Simulation summary

Task: estimate the r2SCAN on r2SCAN+rVV10 geometries result for the reaction Al-O + H2 → Al-H + H-O of one molecule with one Al-O bond in vitreous Al$_{2}$O$_{3}$ (3 typical bonds, averaged) (remark: barely checked against measurements; a learned potential made the glass; probably about 0.2 eV too low, to judge by coupled cluster on molecules; the search is unsure in glasses with a metal; many such bonds gave no path; at some sites the attacked bond doesn't fully break; at some sites a higher saddle may lie on the way).
Answer: E(TS) − E(free molecule) − E(empty glass) 2.85 eV

Q: What does ωB97M-V//ωB97X-D3(BJ) give for the gas-phase dissociative electron attachment e⁻ + RuCp2 → RuCp⁻ + Cp (remark: not checked against measurements; a ground state's spin is unsure)?
A: The thermodynamic energy threshold E$_{thr}$ at 0 K is 5.37 eV.

Task: estimate the r2SCAN ΔSCF on HSE06 geometries result for the mean line of the regular Si atoms inside the amorphous SiO2 in a stack of amorphous La2O3 on amorphous SiO2 (remark: one small model of the interface).
Answer: XPS binding energy of Si 2p from the valence-band edge of amorphous La$_{2}$O$_{3}$, with single-line calibration to experiment 102.28 eV

Q: What does HSE06 on r2SCAN+rVV10 geometries give for Pca21-phase ZrO$_{2}$ doped with 12.5% Y and 6.25% Si (cation-site basis) and containing 3.12% compensating O vacancies (O-site basis) (unstressed, one Zr$_{26}$Y$_{4}$Si$_{2}$O$_{62}$ SQS, +P to −P along the lowest unconstrained path located, 32 f.u. switched)?
A: The computed bandgap (at the transition state) is 4.91 eV.

Q: What does PBE0-D3(BJ)//ωB97X-D3(BJ) give for gaseous SnCl3(OtBu) (name: (tert-butoxo)trichlorotin) (remark: not checked against measurements; the ion is at best metastable)?
A: The ionization energy (adiabatic) is 9.33 eV.

Task: estimate the optB88-vdW//rev-vdW-DF2 result for NO adsorbed on the Al/Ni termination of NiAl(110) (remark: the same calculation in rev-vdW-DF2 missed its lab check).
Answer: energy of adsorption (negative = exothermic) -2.07 eV and formation energy relative to NH$_{3}$(g), H$_{2}$O(g) and H$_{2}$(g) 2.03 eV

Q: What does r2SCAN ΔSCF on r2SCAN+rVV10 geometries give for a C atom (in C4H12N2Si; bonded to 3 H and N; one of 4 alike) of reacted SiH2(NMe2)2 (split into C4H12N2Si (on Rh) and 2 × H (on Rh)) on bare Rh(111) (coverage 1.01 per nm²) (remark: its lab check passed, but had no case like this; other products may be lower; the hole is probably overscreened in this small cell; a charge-transfer final state, so the main line may lie higher)?
A: The C 1s BE (vs. E$_{F}$, one-point calibration to experiment) is 286.15 eV.

Q: What does optB88-vdW//rev-vdW-DF2 give for (CH3)2NNH2* dissociation to CH3N(CH2)NH2* + H* at the (111) surface of copper (remark: the same calculation in rev-vdW-DF2 missed its lab check)?
A: The barrier height from the adsorbed reactant to the transition state is 1.23 eV and the apparent activation energy relative to the gas-phase reactant is 0.27 eV.